Relaxed structures from a DFT study of interstitial Cu in Al4Sb3As (P-43m)

They can include metastable forms and reference structures, such as a clean host or a free molecule. Learned potentials proposed many of the starting structures, and made any amorphous part.

A periodic cell (Al24As6CuSb18, charge +1), relaxed in DD-RSH-CAM with forces of up to 0.13 eV/Å left:
49
Lattice="-6.0351 -6.0351 6.0351 -6.0351 6.0351 6.0351 -6.0351 0 -12.0703" pbc="T T T"
Al -7.499 1.455 -7.495
Sb -9.071 -3.003 -6.108
As -6.027 0.037 -6.04
Sb -9.052 3.021 -6.039
Al -10.674 -4.619 -4.617
Al -7.459 -1.403 -4.608
Al -10.612 1.456 -4.586
Al -4.572 1.458 -4.567
Cu -8.456 -3.613 -3.624
Sb -12.067 -3.024 -3.026
Sb -15.082 -0.007 -3.016
Sb -9.051 -0.005 -3.019
Sb -3.018 -0.005 -3.015
Sb -12.063 3.023 -3.022
Al -10.614 -1.464 -1.452
Al -13.496 1.429 -1.471
Al -7.483 1.454 -1.456
Al -4.579 -1.387 -1.39
Al -10.664 4.573 -1.404
Sb -9.038 -3.024 0.001
As -12.061 -0.002 -0.005
As -6.056 0.024 0.022
Sb -9.047 3.023 -0.005
Al -13.493 -1.47 1.427
Al -10.593 1.429 1.432
Al -7.481 -1.451 1.46
Al -1.463 -1.459 1.456
Al -4.585 1.459 1.461
Al -7.485 4.575 1.463
Sb -12.062 -3.013 3.024
Sb -6.037 -3.02 3.028
Sb -15.093 -0.066 3.031
Sb -9.049 -0.006 3.023
Sb -3.024 -0.003 3.022
Sb -11.996 3.03 3.035
Sb -6.032 3.019 3.024
Al -7.494 -4.583 4.585
Al -10.607 -1.456 4.591
Al -4.649 -1.389 4.581
Al -13.478 1.417 4.645
Al -7.494 1.465 4.58
Sb -9.052 -3.023 6.041
Sb -9.063 3.021 6.034
As -6.059 6.008 6.016
As -12.041 -0.023 6.067
As -6.059 0.028 6.056
Al -7.491 -1.454 7.482
Al -10.608 1.459 7.502
Al -10.616 -1.453 10.616

A periodic cell (Al24As6CuSb18, net moment 1 μB), relaxed in DD-RSH-CAM:
49
Lattice="-6.0351 -6.0351 6.0351 -6.0351 6.0351 6.0351 -6.0351 0 -12.0703" pbc="T T T"
Sb -9.034 -0.017 -9.057
Al -7.468 1.454 -7.502
As -5.998 0.035 -6.07
Sb -9.052 -3.02 -6.036
Sb -9.033 3.011 -6.044
Al -10.649 -4.635 -4.635
Al -7.438 -1.43 -4.628
Al -10.612 1.449 -4.6
Al -4.567 1.46 -4.601
Cu -9.014 -3.087 -3.069
Sb -12.048 -3.024 -3.041
Sb -15.07 -0.013 -3.013
Sb -9.035 -0.004 -3.031
Sb -3.013 -0.013 -3.037
Sb -12.06 3.013 -3.027
Al -7.466 1.449 -1.453
Al -10.612 4.577 -1.457
Al -10.619 -1.448 -1.443
Al -4.579 -1.442 -1.448
Al -13.507 1.454 -1.45
Sb -9.021 -3.02 -0.014
As -12.069 0.023 0.004
As -6.015 0.004 -0.004
Sb -9.046 3.01 -0.01
Al -13.494 -1.457 1.432
Al -7.454 -1.442 1.444
Al -10.613 1.448 1.444
Al -4.565 1.435 1.451
Al -7.473 4.557 1.456
Sb -12.054 -3.021 3.009
Sb -6.025 -3.035 3.014
Sb -15.073 -0.01 3.004
Sb -9.048 -0.016 3.006
Sb -12.066 3.013 3.016
Sb -6.027 2.99 3.011
Al -7.479 -4.616 4.57
Al -10.585 -1.482 4.591
Al -4.591 -1.443 4.58
Al -13.471 1.406 4.612
Al -7.486 1.437 4.573
Al -4.575 4.554 4.562
Sb -9.021 -3.042 6.039
As -6.032 0.005 6.024
Sb -9.067 2.994 6.022
As -6.052 5.972 5.993
As -12.032 -0.06 6.057
Al -7.469 -1.441 7.469
Al -10.609 1.419 7.489
Al -7.496 4.553 7.466

A periodic cell (Al24As6CuSb18, charge -1), relaxed in DD-RSH-CAM with forces of up to 0.11 eV/Å left:
49
Lattice="-6.0351 -6.0351 6.0351 -6.0351 6.0351 6.0351 -6.0351 0 -12.0703" pbc="T T T"
Sb -9.027 -0.021 -9.054
Al -7.455 1.475 -7.515
As -5.987 0.067 -6.082
Sb -9.059 -3.01 -6.021
Sb -9.026 3.012 -6.044
Al -10.652 -4.637 -4.641
Al -13.501 -1.437 -4.597
Al -7.426 -1.424 -4.641
Al -10.606 1.457 -4.591
Al -4.559 1.485 -4.616
Cu -9.012 -3.084 -3.072
Sb -12.031 -3.018 -3.05
Sb -6.048 -3.016 -3.015
Sb -15.066 -0.013 -3.004
Sb -9.031 -0.006 -3.033
Sb -3.02 -0.014 -3.045
Sb -12.065 3.018 -3.023
Al -4.583 -1.443 -1.452
Al -7.471 1.458 -1.46
Al -10.609 4.585 -1.462
Al -10.614 -1.453 -1.445
Al -13.514 1.477 -1.431
Sb -9.01 -3.011 -0.022
As -12.071 0.047 0.008
As -6.013 0.008 -0.006
Sb -9.052 3.011 -0.011
Al -13.491 -1.447 1.431
Al -7.45 -1.439 1.448
Al -4.563 1.423 1.452
Al -10.628 1.466 1.454
Al -7.472 4.546 1.464
Sb -12.051 -3.015 3.007
Sb -6.027 -3.044 3.017
Sb -15.073 -0.002 3.002
Sb -9.055 -0.019 3.006
Sb -6.031 2.975 3.014
Al -7.477 -4.645 4.57
Al -10.575 -1.493 4.604
Al -4.592 -1.444 4.581
Al -13.472 1.408 4.612
Al -7.494 1.426 4.579
Al -4.578 4.542 4.554
Sb -9.008 -3.053 6.044
As -6.032 0.009 6.027
Sb -9.086 2.983 6.025
As -6.059 5.94 5.982
As -12.03 -0.089 6.066
Al -10.618 1.389 7.493
Al -7.509 4.541 7.456

A periodic cell (Al24As6CuSb18, charge +3), relaxed in DD-RSH-CAM:
49
Lattice="-6.0351 -6.0351 6.0351 -6.0351 6.0351 6.0351 -6.0351 0 -12.0703" pbc="T T T"
Sb -9.047 -0.011 -9.045
Al -7.498 1.442 -7.47
As -6.021 0.004 -6.053
Sb -9.073 -3.046 -6.022
Sb -9.047 3.01 -6.027
Al -10.679 -4.647 -4.62
Al -13.511 -1.399 -4.589
Al -7.454 -1.389 -4.607
Al -4.601 1.444 -4.588
Al -10.635 1.456 -4.605
Sb -12.073 -3.041 -3.016
Cu -9.042 -3.033 -3.031
Sb -15.086 0 -3.004
Sb -9.053 0.018 -3.016
Sb -3.015 -0.001 -3.026
Sb -12.073 3.003 -3.025
Sb -6.029 3.002 -3.006
Al -16.647 -1.446 -1.45
Al -10.649 -1.39 -1.423
Al -4.589 -1.399 -1.438
Al -13.501 1.445 -1.441
Al -7.468 1.455 -1.427
Al -10.627 4.588 -1.445
Sb -9.033 -3.045 -0.011
As -12.082 0.004 0.023
As -6.021 0.015 0.005
Sb -9.054 3.007 -0.004
Al -7.45 -1.397 1.448
Al -1.467 -1.445 1.439
Al -10.606 1.444 1.439
Al -13.512 -1.447 1.451
Al -4.583 1.456 1.459
Al -7.491 4.588 1.453
Sb -6.034 -3.041 3.02
Sb -15.086 -0.009 3.021
Sb -9.057 -0.01 3.011
Sb -12.065 2.998 3.02
Sb -6.033 3 3.021
Al -7.49 -4.588 4.585
Al -10.6 -1.445 4.601
Al -4.618 -1.397 4.592
Al -13.458 1.39 4.627
Al -7.485 1.456 4.58
As -6.047 0.016 6.033
Sb -9.075 2.994 6.017
As -6.062 5.997 6.008
Sb -9.029 -3.039 6.057
As -12.04 -0.039 6.066
Al -10.613 1.448 7.492

A periodic cell (Al24As6CuSb18, charge +2, net moment 1 μB), relaxed in DD-RSH-CAM:
49
Lattice="-6.0351 -6.0351 6.0351 -6.0351 6.0351 6.0351 -6.0351 0 -12.0703" pbc="T T T"
Sb -9.048 -0.008 -9.045
Al -7.499 1.442 -7.472
Al -10.615 4.582 -7.486
As -6.021 0.009 -6.051
Sb -9.066 -3.033 -6.031
Sb -9.051 3.015 -6.027
Al -10.671 -4.633 -4.618
Al -7.453 -1.409 -4.61
Al -4.597 1.443 -4.581
Al -10.634 1.451 -4.601
Sb -12.077 -3.029 -3.016
Cu -9.038 -3.035 -3.033
Sb -15.085 -0.002 -3.006
Sb -9.052 0.007 -3.016
Sb -3.017 -0.002 -3.024
Sb -12.071 3.011 -3.022
Sb -6.032 3.01 -3.009
Al -10.648 -1.411 -1.421
Al -4.586 -1.415 -1.435
Al -13.505 1.443 -1.449
Al -7.469 1.449 -1.431
Al -10.625 4.582 -1.444
Sb -9.038 -3.033 -0.002
As -12.081 0.008 0.02
As -6.023 0.014 0.008
Sb -9.052 3.013 -0.004
Al -13.512 -1.453 1.45
Al -1.464 -1.453 1.445
Al -10.605 1.443 1.441
Al -7.456 -1.413 1.45
Al -4.58 1.457 1.462
Al -7.489 4.581 1.455
Sb -6.035 -3.031 3.02
Sb -15.086 -0.002 3.02
Sb -9.055 -0.007 3.013
Sb -12.062 3.007 3.021
Sb -6.034 3.009 3.02
Al -7.492 -4.585 4.583
Al -10.603 -1.453 4.594
Al -4.613 -1.413 4.59
Al -13.467 1.402 4.625
Al -7.488 1.456 4.579
As -6.046 0.014 6.032
Sb -9.067 3.004 6.024
As -6.06 6.005 6.013
Sb -9.037 -3.03 6.051
As -12.042 -0.03 6.062
Al -7.481 -1.415 7.477
Al -10.61 1.451 7.494
